Sc-Pt-Bi compound ScPtBi (F-43m), (100) face by DFT-r2SCAN -> work function 3.92 eV
Hf-Nb-Al compound Hf2NbAl (P4/mmm), (102) face by DFT-r2SCAN -> work function 4.34 eV
Y-Sn compound YSn2 (Cmcm), (111) face by DFT-r2SCAN -> work function 3.97 eV
D019 WIr3 (P63/mmc), (10-10) surface by DFT-r2SCAN -> work function 5.18 eV
tungsten molybdenum silicide W2Mo3Si3 (Ibam), (001) face by DFT-r2SCAN -> work function 4.32 eV
copper nickel oxide CuNi2O4 (Fd-3m), (100) face by DFT-r2SCAN -> work function 5.35 eV
hexagonal iron germanide, (10-10) face by DFT-r2SCAN -> work function 4.55 eV
Lu-Al compound Lu3Al (P63/mmc), (30-31) face by DFT-r2SCAN -> work function 3.37 eV
ThCo2Ni3 (Cmmm), (131) surface by DFT-r2SCAN -> work function 3.93 eV
yttrium germanide YGe3 (Cmcm), (131) face by DFT-PBEsol -> work function 3.88 eV
SmCuSb2 (P4/nmm), (201) surface by DFT-r2SCAN -> work function 4.25 eV
TiSi (Fm-3m), (100) surface by DFT-r2SCAN -> work function 4.62 eV
niobium nickel germanide Nb4NiGe (I422), (103) face, spin-unpolarized by DFT-r2SCAN -> work function 4.06 eV
Li2BaPb3 (P6/mmm), (11-21) surface by DFT-r2SCAN -> work function 3.50 eV
Ag2SbSe3 (Pnma), (101) face by r²SCAN+rVV10 -> work function 4.99 eV
zirconium copper silicide Zr2CuSi4 (Cmcm), (170) face by DFT-r2SCAN -> work function 4.32 eV
Fe6SiB2 (Immm), (100) face by DFT-r2SCAN -> work function 3.92 eV
Zr4SiC2 (Cmcm), (130) face by DFT-r2SCAN -> work function 3.79 eV
pyrite-type platinum diantimonide (Pa-3), (211) face by DFT-r2SCAN -> work function 4.79 eV
magnesium iridium phosphide Mg3Ir2P2 (C2/m), (20-1) face by DFT-r2SCAN -> work function 3.20 eV
technetium silicide Tc5Si (C2/m), (101) face by DFT-r2SCAN -> work function 4.77 eV
Cs2N2Cl (C2/m), (111) face by r²SCAN+rVV10 -> work function 1.44 eV
CsCl-type RuGa, (210) face by DFT-r2SCAN -> work function 4.42 eV
ScAg3 (Pmmn), (010) surface by DFT-r2SCAN -> work function 4.10 eV